DFT results

| Compound | System | Functional | Remark | Result |
|---|---|---|---|---|
| gaseous Nb((CH3)3CN)(N(CH3)2)3 | 10 Pa in a N₂ background of 100 Pa | unimolecular rate theory on PBE0-D3(BJ) | the same calculation in ωB97M-V missed its lab check on main-group rates | log10 of the upper-bound overall first-order rate of one-step unimolecular decomposition in s⁻¹ at 100 °C -13.0; log10 of the upper-bound overall first-order rate of one-step unimolecular decomposition in s⁻¹ at 200 °C -6.3; log10 of the upper-bound overall first-order rate of one-step unimolecular decomposition in s⁻¹ at 300 °C -1.9; log10 of the upper-bound overall first-order rate of one-step unimolecular decomposition in s⁻¹ at 400 °C 1.2; lower-limit temperature for total one-step unimolecular decomposition at 0.01 s⁻¹ 295 °C |
| gaseous IrCl(CO)3 | 10 Pa in a N₂ background of 100 Pa | unimolecular rate theory on CCSD(T)//PBE0-D3(BJ) | the same calculation in ωB97M-V missed its lab check on main-group rates | log10 of the upper-bound overall first-order rate of one-step unimolecular decomposition in s⁻¹ at 100 °C -2.2; log10 of the upper-bound overall first-order rate of one-step unimolecular decomposition in s⁻¹ at 200 °C 1.0; log10 of the upper-bound overall first-order rate of one-step unimolecular decomposition in s⁻¹ at 300 °C 2.9; log10 of the upper-bound overall first-order rate of one-step unimolecular decomposition in s⁻¹ at 400 °C 4.1; lower-limit temperature for total one-step unimolecular decomposition at 0.01 s⁻¹ 105 °C |
| gaseous CHCCHCHCCH | 10 Pa in 100 Pa of N2 | unimolecular rate theory on r²SCAN-D4//PBE0-D3(BJ) | the same calculation in ωB97M-V missed its lab check on main-group rates; faster routes may be missing | log10 of the upper-bound overall first-order rate of one-step unimolecular decomposition in s⁻¹ at 100 °C -37.1; log10 of the upper-bound overall first-order rate of one-step unimolecular decomposition in s⁻¹ at 200 °C -25.5; log10 of the upper-bound overall first-order rate of one-step unimolecular decomposition in s⁻¹ at 300 °C -17.9; log10 of the upper-bound overall first-order rate of one-step unimolecular decomposition in s⁻¹ at 400 °C -12.6; lower-limit temperature for total one-step unimolecular decomposition at 0.01 s⁻¹ 755 °C |
| gaseous AlBr | 10 Pa in a N₂ background of 100 Pa | unimolecular rate theory on r²SCAN-D4//PBE0-D3(BJ) | the same calculation in ωB97M-V missed its lab check on main-group rates | log10 of the upper-bound overall first-order rate of one-step unimolecular decomposition in s⁻¹ at 100 °C -53.6; log10 of the upper-bound overall first-order rate of one-step unimolecular decomposition in s⁻¹ at 200 °C -40.8; log10 of the upper-bound overall first-order rate of one-step unimolecular decomposition in s⁻¹ at 300 °C -32.5; log10 of the upper-bound overall first-order rate of one-step unimolecular decomposition in s⁻¹ at 400 °C -26.7 |